We ran PBE on BaNiAs(10-12) (P63/mmc, hexagonal) (no spin) and found that its WF is 3.10 eV.

We ran PBE on RhBe3(1 1 1) (Pm-3m, cubic) and found that its WF is 5.00 eV.

When Ra3SbN(1 1 0) (Pm-3m, cubic) is calculated with r2SCAN+rVV10, the WF is 1.61 eV.

We ran r2SCAN on Ac2CuSi2(0 1 0) (Cmcm, orthorhombic) and found that its WF is 2.34 eV.